DFT results

Task: estimate the r²SCAN+U result for Mn2O3(OH) (C2/m).
Answer: energetic preference for ferromagnetism over the lowest-lying alternative ordering -17.9 meV per magnetic atom